DFT results

crystal  symmetry  method  L*  a*  b* (CIELAB color)  C* value in CIELAB color space
GeLa3S2  P-3m1  r2SCAN+rVV10  60  -1  -1  1